Within r2SCAN meta-GGA, an O atom (neighbours Ga at 1.99 Å (which has 5 O), In at 2.15 Å (5 O), In at 2.19 Å (4 O), In at 2.19 Å (3 O); 2.84 Å from the defect) at an O vacancy holding one H (charge -1; as H on metal; the missing O was bonded to 4 In; nearest metals In at 2.0 Å, In at 2.2 Å, In at 2.4 Å, In at 2.6 Å and Ga at 3.4 Å) in a-InGaO (In:Ga = 2:1) (remark: such values missed their lab check; a learned potential made the glass; it may ionize in a larger cell; metals trap two of the electrons, and in HSE06 such forms are almost never as stable as charge +1; includes a lasting rearrangement of the glass) is found to have a nuclear quadrupole coupling constant C_Q of ¹⁷O of -2.47 MHz and an asymmetry parameter η of the electric field gradient tensor of 0.82.